Within SevenNet-0 (machine-learned potential), FeRuCo<sub>8</sub>Cu<sub>6</sub> (space group Fmmm, No. 69) is found to have a formation energy of 0.17 eV per atom.
Within LDA, TaNbMoS<sub>5</sub>Se (space group P1, No. 1) (remark: doubtful: it includes the strain energy of another functional's geometry) is found to have a formation energy of -1.11 eV per atom.